First-principles data

Within rev-vdW-DF2, the Nb_Ti defect 1.0 Å beneath the Si-terminated (111) surface of C54-TiSi2 (lattice parameters a < b < c) (remark: this method missed its lab check on pure metals; the clean surface is partly reconstructed; reference state: run without spin, though it may be magnetic) is found to have an E_seg (vs. equivalent site 4.7 Å deep, negative when this site is preferred) of 0.16 eV.